At the DFT (r2SCAN) level, an Al4CuRu(100) slab (#97) (11.9 Å film) shows a N(E) within ~0.2 eV of EF of 0.434 states/eV per atom.